LDA predicts that the Au1 Cu1 (100) surface (space group Pmmn) (film thickness 7.0 Å) has a density of states within about 0.2 eV of the Fermi level of 0.280 states/eV per atom.

r²SCAN gives a neutral C vacancy (site 2 of 3) in Nb2Si3C5 (space group Cm) (30-atom cell) a mean outward shift of the defect site's first shell of neighbours of -0.143 Å and a largest shift of a host atom of 0.281 Å.